crystal, case, theory, remark, result
interstitial H in amorphous In-Zn oxide (In:Zn = 2:1), mean over O sites bonded to 2 In + 2 Zn, r2SCAN, a learned potential made the glass; not checked against measurements, "energy relative to the mean O site, charge state +1 -0.01 eV"
zinc-blende Si₀.₅Ge₀.₅, "interstitial B (Bᵢ), an ordered alloy, in the lowest form on its migration path", PBEsol, a rival form or path lies close; not checked against measurements, "lowest of the three principal elastic dipole components, charge +1, Fermi level pinned to the VBM (positive = lattice dilation) 1.4 eV; elastic dipole P_mid (intermediate eigenvalue, positive for outward expansion of the crystal), charge +1, EF = VBM 7.2 eV; largest eigenvalue of the defect force-dipole tensor at charge +1, with the Fermi level at the valence band edge (positive when the defect expands the lattice) 13.8 eV"
nitrogen substituting for oxygen in amorphous indium gallium zinc oxide (In:Ga:Zn = 4:1:1), "at an O site originally bonded to In at 2.07 Å, In at 2.10 Å, In at 2.23 Å", r2SCAN, "a learned potential made the glass; not checked against measurements, and a related check on crystals missed; the RPA puts such levels lower in energy; one site in one model", transition level (-/+) below Ec -0.01 eV
GaAs, "interstitial H (Hᵢ), charge -1, no free-carrier scattering, 1e20 defects/cm³", r2SCAN + T-matrix and Boltzmann transport, this method missed its lab check on dopants that give free carriers; the defect's scattering is probably a little low, 300 K lattice thermal conductivity with phonon MFPs boundary-limited to 20 nm 5.55 W/mK; 300 K lattice thermal conductivity with phonon MFPs boundary-limited to 100 nm 10.2 W/mK; 300 K lattice thermal conductivity with phonon MFPs boundary-limited to 1000 nm 16.5 W/mK